AcRhN(102) (P4_2/mmc, no. 131)
functional: DFT (r2SCAN)
surface energy: 1.26 J/m2

GaN: GaN with 1 O added, and 1 Ga and 1 N removed, in charge state −1, structure 405e11
functional: PBEsol
energy change from the start: 3.04 eV

germanium (dopant: gallium, concentration: 10^20.21 atoms/cm³, growth temperature: 800 °C)
functional: HSE (25% exact exchange in Si, 33% in Ge) defect energies with mass action
remark: an upper limit
common logarithm of the compensating charge per cubic centimetre: 12

BaY2Ga6 (P6/mmm)
functional: DFT (PBE)
theoretical density: 5.72 g cm⁻³
E_hull (compound itself excluded from the hull): 15 meV per atom
cohesive energy: 3.48 eV/atom
density of states at the Fermi level: 0.51 per eV per atom

Ba3Mg6Bi5Sb (P31m, no. 157)
functional: hybrid DFT (HSE06)
net spin moment: 0.00 μ_B/atom

HKMG stack (TiN gate, 1.8 nm HfO2 HK, 0.7 nm SiO2 IL, O plane containing 3 N)
functional: DFT (PBE)
W_sep: 6.93 J/m2

WS2 with Nb impurities at 10^18.4 cm⁻³, grown at 900 °C under conditions corresponding to 0 on a scale from anion-poor (0) to anion-rich (1)
functional: r2SCAN
decimal logarithm of the hole number density per cubic centimetre: 17.86
supersaturation of the dopant: -0.811 eV

chalcopyrite ZnSiP2 (I-42d, no. 122)
functional: rev-vdW-DF2
cell volume per atom: 19.1 Å³ per atom

IrPtSn2 (P-3m1, no. 164)
functional: DFT (PBE)
net spin moment: 0.00 μ_B/atom

NV⁻ (diamond host, strain (−0.3, −0.3, +1)%)
functional: ΔSCF r2SCAN with transition dipole from the orbitals
radiative lifetime: 17.4 ns

Sr3Sn4Se7 (P2_1/c, no. 14)
functional: hybrid DFT (HSE06)
calculated minimum direct band gap: 1.40 eV

Fe Σ3(111) GB + Sn + Ti
functional: spin-polarised PBE
segregation energy E_seg: -0.871 eV per solute
weakest-bound solute segregation energy: -0.518 eV
GB expansion: 1.44 Å